Computed values

Compound; Case; Theory; Remark; Longitudinal sound speed along c at open circuit [km/s]
wurtzite AlN with Lu on 8.33% of the cation sites; stress-free, one quasi-random Al44Lu4N48 cell; DFT-LDA; -; 9.21
beryllium-doped wurtzite ZnO (25% of cation sites); (0001) growth plane, +1% biaxial strain, disorder represented by a single quasi-random Zn36Be12O48 supercell; DFT (PBEsol); not checked against measurements; 6.78
yttrium-doped wurtzite GaN (33.3% of cation sites); relaxed lattice parameters and positions (zero stress), one Ga32Y16N48 SQS, no configurational averaging; DFT-LDA; not checked against measurements; 6.47
w-ZnO with 4.17% Hf and 4.17% compensating vacancies on the cation sublattice; relaxed lattice parameters and positions (zero stress), one Zn44Hf2O48 SQS, no configurational averaging; DFT (PBEsol); "not checked against measurements; the gap is narrow, which makes responses unsure"; 5.30
lanthanum-doped wurtzite Al0.75Sc0.25N (16.7% of cation sites); (0001) growth plane, -2% biaxial strain, disorder represented by a single quasi-random Al28Sc12La8N48 supercell; DFT-LDA; not checked against measurements; 7.74
hexagonal wurtzite AlN with a cation-site Ca fraction of 4.17% and an anion-site O fraction of 4.17%; relaxed lattice parameters and positions (zero stress), one Al46Ca2N46O2 SQS, no configurational averaging; DFT-LDA; -; 10.54
scandium-doped wurtzite AlN (50% of cation sites); (0001) growth plane, -2% biaxial strain, disorder represented by a single quasi-random Al24Sc24N48 supercell; r2SCAN+rVV10; not checked against measurements; 8.07
wurtzite-type AlN with calcium substituted on 8.33% and zirconium on 8.33% of the cation sites; (0001) growth plane, 0% biaxial strain, disorder represented by a single quasi-random Al40Ca4Zr4N48 supercell; r2SCAN meta-GGA; not checked against measurements; 9.52
wurtzite-type AlN with calcium substituted on 8.33% and titanium on 8.33% of the cation sites; (0001) growth plane, 0% biaxial strain, disorder represented by a single quasi-random Al40Ca4Ti4N48 supercell; r2SCAN meta-GGA; not checked against measurements; 9.91
wurtzite-type AlN with zinc substituted on 4.17% and vanadium on 2.08% of the cation sites; relaxed lattice parameters and positions (zero stress), one Al45Zn2VN48 SQS, no configurational averaging; r2SCAN+rVV10; -; 10.73
AlN (wurtzite), B content 25% of all cation sites, B in alternate (0001) layers only; unstrained Al36B12N48 supercell; r2SCAN+rVV10; -; 11.80
gadolinium-doped wurtzite Ga0.75Sc0.25N (12.5% of cation sites); relaxed lattice parameters and positions (zero stress), one Ga30Sc12Gd6N48 SQS, no configurational averaging; r2SCAN+rVV10; not checked against measurements; 6.44
wurtzite-type GaN with zinc substituted on 16.7% and titanium on 16.7% of the cation sites; relaxed lattice parameters and positions (zero stress), one Ga32Zn8Ti8N48 SQS, no configurational averaging; r2SCAN meta-GGA; not checked against measurements; 7.57
wurtzite Al0.83Sc0.17N with In on 16.7% of the cation sites; stress-free, one quasi-random Al32Sc8In8N48 cell; DFT (PBEsol); -; 8.38
wurtzite AlN with Zn on 12.5% of the cation sites and Hf on 12.5% of the cation sites; stress-free, one quasi-random Al36Zn6Hf6N48 cell; DFT-LDA; -; 7.91
w-AlN with 6.25% Zr and 2.08% compensating vacancies on the cation sublattice; (0001) growth plane, 0% biaxial strain, disorder represented by a single quasi-random Al44Zr3N48 supercell; DFT (PBEsol); not checked against measurements; 9.84
hexagonal wurtzite Al0.67Sc0.33N with a cation-site Si fraction of 4.17% and an anion-site C fraction of 4.17%; relaxed lattice parameters and positions (zero stress), one Al30Sc16Si2C2N46 SQS, no configurational averaging; r2SCAN meta-GGA; -; 8.93
wurtzite-type AlN with lithium substituted on 16.7% and tantalum on 16.7% of the cation sites; relaxed lattice parameters and positions (zero stress), one Al32Li8Ta8N48 SQS, no configurational averaging; HSE06 hybrid DFT; -; 6.85
wurtzite GaN with Ca on 16.7% of the cation sites and Hf on 16.7% of the cation sites; (0001) film at +2% biaxial strain, one quasi-random Ga32Ca8Hf8N48 cell; DFT-LDA; not checked against measurements; 5.88
wurtzite-type GaN with strontium substituted on 8.33% and silicon on 8.33% of the cation sites; relaxed lattice parameters and positions (zero stress), one Ga40Sr4Si4N48 SQS, no configurational averaging; r2SCAN+rVV10; not checked against measurements; 7.56
scandium-doped wurtzite AlN (16.7% of cation sites); (0001) growth plane, -3% biaxial strain, disorder represented by a single quasi-random Al40Sc8N48 supercell; DFT (PBEsol); not checked against measurements; 10.27
wurtzite AlN with Mg on 25% of the cation sites and Ta on 12.5% of the cation sites; (0001) film at -1% biaxial strain, one quasi-random Al30Mg12Ta6N48 cell; r2SCAN+rVV10; not checked against measurements; 8.14
wurtzite-type AlN with boron substituted on 8.33% and yttrium on 8.33% of the cation sites; relaxed lattice parameters and positions (zero stress), one Al40B4Y4N48 SQS, no configurational averaging; r2SCAN+rVV10; -; 10.09
wurtzite GaN with Li on 8.33% of the cation sites and Nb on 8.33% of the cation sites; stress-free, one quasi-random Ga40Li4Nb4N48 cell; r2SCAN meta-GGA; not checked against measurements; 7.13